According to HSE06 hybrid DFT, a Si dangling bond (backed by two Si and one O) near the interface of SiO2 on Si(001) (1.2 Å into the Si from interface 1, total charge 0, reaction: Si• + NH3 → Si-NH2 + H) (remark: one path at one site in one model; the released atom ends up bonded, not free; an end point may not be fully relaxed; the path dips below its end; not checked against measurements) has an energy change from the isolated neutral dangling bond and gaseous NH3 to the final state of -0.07 eV.